| Formula | Case | Theory | Remark | Result |
|---|---|---|---|---|
| interstitial N2 molecule in amorphous In-Ga-Zn oxide (In:Ga:Zn = 1:3:2) | E_C − E_F = 0 eV, reference: N2(g) | HSE06 (relaxed in HSE06) | a learned potential made the glass; not checked against measurements; without dispersion | std. dev. of E_form over sites bordering voids at charge 0 0.33 eV |
| interstitial molecular O2 in amorphous indium zinc oxide (In:Zn = 2:1) | E_C − E_F = 0 eV, reference: O2(g) | HSE06 | a learned potential made the glass; not checked against measurements, and a related check on crystals missed; without dispersion | std. dev. of E_form over sites bordering voids at charge 0 0.42 eV; std. dev. of E_form over sites bordering voids at charge -1 0.44 eV; std. dev. of E_form over sites bordering voids at charge -2 0.47 eV |
| an interstitial H2 molecule in amorphous In-Ga-Zn oxide (In:Ga:Zn = 3:1:1) | Fermi level at the conduction band minimum, against H2 gas | HISS | a learned potential made the glass; not checked against measurements | std. dev. of E_form among sites neighboring voids where H2 does not dissociate (charge 0) 0.08 eV |
| molecular H2 interstitial defect in a-Ga2O3 | E_C − E_F = 0 eV, reference: H2(g) | HISS | a learned potential made the glass; not checked against measurements | std. dev. of E_form among sites neighboring voids where H2 does not dissociate (charge 0) 0.15 eV |
| an interstitial H2 molecule in amorphous In-Ga-Zn oxide (In:Ga:Zn = 1:1:4) | Fermi level at the conduction band minimum, against H2 gas | HISS | a learned potential made the glass; not checked against measurements | std. dev. of E_form among sites neighboring voids where H2 does not dissociate (charge 0) 0.11 eV |
| absorbed moisture (a single H2O, molecular or as two -OH groups) in amorphous indium-gallium-zinc oxide with a metal atom ratio of 10:1:1 | Fermi level at the conduction band minimum, against water vapour | HISS | a learned potential made the glass; not checked against measurements, and a related check on crystals missed; without dispersion | standard deviation over sites beside voids of the formation energy (charge 0, as two hydroxyls) 0.25 eV; standard deviation over sites beside voids of the formation energy (charge 0, as a whole molecule) 0.35 eV |
| an interstitial H2 molecule in amorphous In-Ga-Zn oxide (In:Ga:Zn = 2:3:1) | Fermi level at the conduction band minimum, against H2 gas | HISS | a learned potential made the glass; not checked against measurements | std. dev. of E_form among sites neighboring voids where H2 does not dissociate (charge 0) 0.14 eV |
| an interstitial N2 molecule in amorphous InGaZnO4 (cooled at 3 K/ps) | Fermi level at the conduction band minimum, against N2 gas | HSE06 (relaxed in HSE06) | a learned potential made the glass; not checked against measurements; without dispersion | std. dev. of E_form over sites bordering voids at charge 0 0.25 eV |